r2SCAN+rVV10 with HSE06 band edges gives RbBr(100) covered by K2Te(111) an Ev(K2Te) - Ev(RbBr) of 2.25 eV and an Ec(K2Te) - Ec(RbBr) of -0.333 eV.

r2SCAN+rVV10 with HSE06 band edges gives Sr2Si(001) covered by LaBO3(100) an Ev(LaBO3) - Ev(Sr2Si) of -4.43 eV and an Ec(LaBO3) - Ec(Sr2Si) of 1.51 eV.

r2SCAN+rVV10 with HSE06 band edges predicts that Sr3GaN3(0001) covered by PbS(111) has an Ev(PbS) - Ev(Sr3GaN3) of 0.302 eV and an Ec(PbS) - Ec(Sr3GaN3) of -0.675 eV.

r2SCAN+rVV10 with HSE06 band edges gives As2Te3(001) covered by SiS2(010) an Ev(SiS2) - Ev(As2Te3) of -2.04 eV and an Ec(SiS2) - Ec(As2Te3) of 1.17 eV.

r2SCAN+rVV10 with HSE06 band edges predicts that Cu2ZnSnSe4(100) covered by MgAl2O4(100) has an Ev(MgAl2O4) - Ev(Cu2ZnSnSe4) of -3.70 eV and an Ec(MgAl2O4) - Ec(Cu2ZnSnSe4) of 2.80 eV.

r2SCAN+rVV10 with HSE06 band edges predicts that InP(100) covered by PbZrO3(001) has an Ev(PbZrO3) - Ev(InP) of -1.07 eV and an Ec(PbZrO3) - Ec(InP) of 1.08 eV.

r2SCAN+rVV10 with HSE06 band edges gives Y2Ti2O7(110) covered by NbFeSb(110) an Ev(NbFeSb) - Ev(Y2Ti2O7) of 3.35 eV and an Ec(NbFeSb) - Ec(Y2Ti2O7) of 0.109 eV.

r2SCAN+rVV10 with HSE06 band edges predicts that InSe(0001) [P-6m2] covered by SnSe(010) [Cmcm] has an Ev(SnSe) - Ev(InSe) of 1.21 eV and an Ec(SnSe) - Ec(InSe) of 0.602 eV.

r2SCAN+rVV10 with HSE06 band edges predicts that Pnnm InS(101) on P-3m1 PtS2(0001) has an Ev(InS) - Ev(PtS2) of 0.0755 eV and an Ec(InS) - Ec(PtS2) of 0.763 eV.

r2SCAN+rVV10 with HSE06 band edges gives SnO2(101) covered by MgTe2O5(010) an Ev(MgTe2O5) - Ev(SnO2) of 1.80 eV and an Ec(MgTe2O5) - Ec(SnO2) of 2.22 eV.

r2SCAN+rVV10 with HSE06 band edges gives KCl(100) covered by CaCN2(01-12) an Ev(CaCN2) - Ev(KCl) of 2.23 eV and an Ec(CaCN2) - Ec(KCl) of 0.490 eV.

r2SCAN+rVV10 with HSE06 band edges gives TaON(11-1) covered by Ag2GeS3(110) an Ev(Ag2GeS3) - Ev(TaON) of 1.09 eV and an Ec(Ag2GeS3) - Ec(TaON) of -0.369 eV.